monoclinic HfO2, pair made of tantalum substituting for hafnium and barium substituting for hafnium (Ta_Hf–Ba_Hf), spin-polarized, total moment 1 μB at charge state +2 and 0 μB at charge state +1 by HSE06 (remark: from an extrapolated curve; such values missed their lab check) => relaxation energy in charge state +2, from the equilibrium geometry of charge state +1 1.06 eV, Huang–Rhys factor on the q = +2 potential energy surface, starting from the q = +1 structure 34